Within r2SCAN, Sn$_{3}$FeTi$_{2}$ (No. 65) (remark: not the ground state; doubtful) is found to have a density of states within about 0.2 eV of the Fermi level of 0.647 states/eV per atom, a spin polarisation near the Fermi level of 4.64 %, a shear modulus (Hill average) of 43.43 GPa, a Young's modulus (Hill average) of 111.1 GPa, a largest spin moment on one atom of 2.765 μB and a Poisson's ratio (Hill average) of 0.279.